crystal	symmetry	case	theory	remark	result
monoclinic Ni3PtSi4	Pm	(001)-plane biaxial strain: -1.5%	GFN1-xTB (tight binding)	doubtful: it relaxed to a cell whose proportions differ from the given one's by over 8%	E_strain 2.173 meV/atom; mean in-plane normal stress in the tension-positive convention -1.510 GPa
monoclinic Co2PdPtSi4	Pm	-2% uniaxial strain parallel to [010]	MACE-MPA-0 (machine-learned potential)	-	E_strain 1.457 meV/atom; uniaxial stress σ (positive in tension) -1.738 GPa
cubic perovskite TiBaO3	-	(110)-plane biaxial strain: -4.5%	rigid-ion Morse (force field)	-	E_strain 62.18 meV/atom; mean in-plane normal stress in the tension-positive convention -18.43 GPa
tetragonal CoLa2O4	I4/mmm	(001)-plane biaxial strain: +2.4%	SevenNet-l3i5 (machine-learned potential)	-	E_strain 8.485 meV/atom; mean in-plane normal stress in the tension-positive convention 4.139 GPa